Computed values

| formula | space group | functional | result |
|---|---|---|---|
| tetragonal Cl10 Mg3 Rb4 | I4/mmm | r2SCAN+rVV10 | me* (DOS) 0.45 m_0; effective density of states in the conduction band at room temperature 7.5e+18 cm^-3; energy distance from the lowest conduction band to the next 0.29 eV; effective hole mass 3.4 m_0; hole density-of-states effective mass 5.2 m_0; effective valence band density of states (300 K) 2.9e+20 cm^-3 |
| orthorhombic Nb1 O6 Sr2 Tm1 | Imm2 | r2SCAN | me* (DOS) 1.7 m_0; effective density of states in the conduction band at room temperature 5.6e+19 cm^-3; energy distance from the lowest conduction band to the next 0.01 eV; effective hole mass 1.8 m_0; hole density-of-states effective mass 3.4 m_0; effective valence band density of states (300 K) 1.6e+20 cm^-3 |
| triclinic B7 Ca9 F2 Li5 O21 | P1 | r2SCAN | me* (DOS) 0.60 m_0; effective density of states in the conduction band at room temperature 1.2e+19 cm^-3; energy distance from the lowest conduction band to the next 0.44 eV; effective hole mass 2.9 m_0; hole density-of-states effective mass 3.0 m_0; effective valence band density of states (300 K) 1.3e+20 cm^-3 |
| monoclinic Ge1 In1 S4 Y1 | P2₁ | r2SCAN+rVV10 | me* (DOS) 1.6 m_0; effective density of states in the conduction band at room temperature 5.3e+19 cm^-3; energy distance from the lowest conduction band to the next 0.42 eV; effective hole mass 0.72 m_0; hole density-of-states effective mass 1.6 m_0; effective valence band density of states (300 K) 4.9e+19 cm^-3 |
| orthorhombic B3 Na3 O9 Pm2 | Amm2 | r2SCAN | me* (DOS) 0.55 m_0; effective density of states in the conduction band at room temperature 1e+19 cm^-3; energy distance from the lowest conduction band to the next 1.64 eV; effective hole mass 3.2 m_0; hole density-of-states effective mass 4.0 m_0; effective valence band density of states (300 K) 2e+20 cm^-3 |
| C30H18N6 | P-1 | r2SCAN+rVV10 | me* (DOS) 11 m_0; effective density of states in the conduction band at room temperature 9.5e+20 cm^-3; energy distance from the lowest conduction band to the next 0.91 eV; effective hole mass 6.7 m_0; hole density-of-states effective mass 6.2 m_0; effective valence band density of states (300 K) 3.9e+20 cm^-3 |
| monoclinic C₄H₁₀N₄O₂ | P2₁/c | r2SCAN+rVV10 | me* (DOS) 5.5 m_0; effective density of states in the conduction band at room temperature 3.3e+20 cm^-3; energy distance from the lowest conduction band to the next 0.00 eV; effective hole mass 6.7 m_0; hole density-of-states effective mass 9.0 m_0; effective valence band density of states (300 K) 6.8e+20 cm^-3 |
| monoclinic Ag1 Cl8 Pu2 Tl1 | P2/m | r2SCAN+rVV10 | me* (DOS) 19 m_0; effective density of states in the conduction band at room temperature 2.1e+21 cm^-3; spacing of the two lowest conduction bands in the spin channel of the CBM 0.16 eV; hole density-of-states effective mass 33 m_0; effective valence band density of states (300 K) 4.7e+21 cm^-3; energy offset ΔE to the next same-spin valence band 0.09 eV |